Calculated properties

| crystal | symmetry | case | theory | formation enthalpy [eV] |
|---|---|---|---|---|
| Sr<sub>10</sub>MnRu<sub>4</sub>O<sub>20</sub> | No. 139 | neutral V<sub>O</sub> defect, O-rich regime | r2SCAN meta-GGA | 2.82 |
| Pt<sub>2</sub>Cu<sub>5</sub>Ge | No. 55 | neutral V<sub>Cu</sub> defect, Cu-rich regime | r2SCAN meta-GGA | 0.62 |
| GaTi<sub>4</sub>N<sub>3</sub> | No. 194 | neutral V<sub>N</sub> defect, N-rich regime | r2SCAN meta-GGA | 3.43 |
| Fe3Ni2 | P4/mmm | neutral Ni vacancy, Ni-rich | r2SCAN meta-GGA | 2.07 |
| ternary skutterudite Rh<sub>2</sub>Ge<sub>3</sub>S<sub>3</sub> | No. 148 | neutral V<sub>Rh</sub> defect, Rh-rich regime | r2SCAN meta-GGA | 3.69 |
| KAgZrS3 | Cmcm | neutral S vacancy, S-rich | r2SCAN+rVV10 | 1.74 |
| Zn5Te4S | Imm2 | neutral S vacancy, S-rich | r2SCAN+rVV10 | 3.69 |
| BaAuSb | No. 194 | neutral V<sub>Au</sub> defect, Au-rich regime | r2SCAN meta-GGA | 0.87 |
| ZnAl2O4 spinel | Fd-3m | neutral Al vacancy, Al-rich | r2SCAN meta-GGA | 12.81 |
| ordered Mg<sub>0.5</sub>Hg<sub>0.5</sub>Te | No. 122 | neutral V<sub>Hg</sub> defect, Hg-rich regime | r2SCAN meta-GGA | 2.24 |
| ScZr<sub>12</sub>In<sub>3</sub> | No. 123 | neutral V<sub>Sc</sub> defect, Sc-rich regime | r2SCAN meta-GGA | 2.50 |
| YCr(BO<sub>3</sub>)<sub>2</sub> | No. 148 | neutral V<sub>Cr</sub> defect, Cr-rich regime | r2SCAN meta-GGA | 9.43 |
| Rb<sub>2</sub>CdSnTe<sub>4</sub> | No. 121 | neutral V<sub>Sn</sub> defect, Sn-rich regime | r2SCAN+rVV10 | 2.63 |
| Hf<sub>3</sub>MnFe<sub>8</sub> | No. 156 | neutral V<sub>Fe</sub> defect, Fe-rich regime | r2SCAN meta-GGA | 2.29 |
| ordered CdSe<sub>0.5</sub>S<sub>0.5</sub> | No. 156 | neutral V<sub>Cd</sub> defect, Cd-rich regime | r2SCAN+rVV10 | 3.82 |
| RbHfTiN<sub>3</sub> | No. 63 | neutral V<sub>N</sub> defect, N-rich regime | r2SCAN meta-GGA | 3.50 |